Simulation summary

Formula & Space group & Case & Method & Remark & Result \\
\hline
Y$_{4}$InSnC$_{2}$ & P-6m2 & - & OFR2 & - & electronic density of states near the Fermi level (within about 0.4 eV) 0.510 states/eV per atom \\
BaLaAgS$_{3}$ & Cmcm & Sb-for-S substitution (5-fold site), sublattice concentration 1/18 & optB88-vdW & - & calculated energy gap between occupied and unoccupied states 0.000 eV \\
Bi3IrO7 & Cmcm & sulfur incorporated on the bismuth sublattice (4-fold site), 1 of 12 replaced & HSE06 hybrid DFT & doubtful: the cell's symmetry or starting geometry may have kept it from a lower structure & electronic density of states near the Fermi level (within about 0.4 eV) 0.273 states/eV per atom \\
Tl$_{3}$BS$_{3}$ & P2$_{1}$/m & Al-for-B substitution, sublattice concentration 1/4 & HSE06 hybrid DFT & doubtful: it includes the strain energy of another functional's geometry & substitution energy E$_{sub}$ -0.91 eV \\
PtTe & R-3m & Mg-for-Pt substitution, 3.85% Mg-doped & DFT-LDA & doubtful: the k-mesh, or the interpolation on it, may be too coarse & electronic density of states near the Fermi level (within about 0.4 eV) 0.468 states/eV per atom \\
Hf3Rh2CuGaAl2 & Amm2 & - & HSE06 hybrid DFT & - & calculated band gap 0.00 eV \\
Ti3Ir2Pt & P4/mmm & - & SevenNet-l3i5 (machine-learned potential) & - & lowest Γ-point phonon frequency excluding acoustic modes (imaginary reported as negative) 57.75 1/cm \\
NbTi$_{3}$O$_{8}$ & Pmm2 & neutral Ti vacancy defect (site 2 of 3), supercell of 24 atoms & DFT (PBEsol) & doubtful: a missing or small moment may come from starting with too little spin, or none & electronic density of states near the Fermi level (within about 0.4 eV) 0.698 states/eV per atom \\